Computed values

amorphous HfSiO4, reaction Hf-O + HCl → Hf-Cl + H-O of one molecule with one Hf-O bond, at one 1.99 Å bond picked for a low transition state, with the attacked Hf bonded to 5 O, and the leaving O to 1 Si and 1 Hf at an angle of 109° to the bond, with the molecule beside it, before it reacts; r²SCAN+rVV10 (remark: a learned potential made the glass); Bader charge of the attacked Hf 2.60 e; Bader charge of the leaving O -1.46 e; Bader charge of the molecule's Cl -0.41 e; Bader charge of the transferred H 0.39 e
amorphous HfO2, reaction Hf-O + NH3 → Hf-NH2 + H-O of one molecule with one Hf-O bond, at one 2.2 Å bond picked as typical, with the attacked Hf bonded to 6 O, and the leaving O to 4 Hf at angles of 99°, 102° and 105° to the bond, with the molecule beside it, before it reacts; r²SCAN+rVV10 (remark: a learned potential made the glass; other bonds change too); Bader charge of the attacked Hf 2.64 e; Bader charge of the leaving O -1.34 e; Bader charge of the molecule's N -1.31 e; Bader charge of the transferred H 0.48 e
amorphous Hf2Si2O5N2, reaction Hf-N + HF → Hf-F + H-N of one molecule with one Hf-N bond, at one 2.22 Å bond picked as typical, with the attacked Hf bonded to 3 O and 4 N, and the leaving N to 4 Hf at angles of 94°, 112° and 113° to the bond, in the product; r²SCAN+rVV10 (remark: a learned potential made the glass; other bonds change too; the molecule splits at another bond first; the attacked bond doesn't fully break); Bader charge of the attacked Hf 2.59 e; Bader charge of the leaving N -1.62 e; Bader charge of the molecule's F -0.77 e; Bader charge of the transferred H 0.42 e
amorphous HfAl2O5, reaction Hf-O + HF → Hf-F + H-O of one molecule with one Hf-O bond, at one 2.07 Å bond picked for a low product, with the attacked Hf bonded to 7 O, and the leaving O to 2 Al and 1 Hf at angles of 103° and 104° to the bond, in the product; r²SCAN+rVV10 (remark: a learned potential made the glass; other bonds change too; the molecule splits at another bond first; the attacked bond doesn't fully break); Bader charge of the attacked Hf 2.67 e; Bader charge of the leaving O -1.44 e; Bader charge of the molecule's F -0.74 e; Bader charge of the transferred H 0.66 e